Computed values

Calculations on a surface O atom (bonded to 2 Ti, and to O of the adsorbate; 2.0 Å below the adsorbate-free surface's top heavy atom) beside adsorbed atomic O on (001)-oriented anatase TiO2 after surface hydroxylation (4.7 × 10¹⁴ terminal OH groups/cm²) (surface coverage 0.78 nm⁻²) with r2SCAN+rVV10 (remark: the real surface's full reconstruction is left out; a bond of the surface opens) yield a length of the shortest oxygen–titanium bond of 2.08 Å, an O-Ti bond length (max) of 2.18 Å and a bond distance r(O–O) to the adsorbate of 1.47 Å.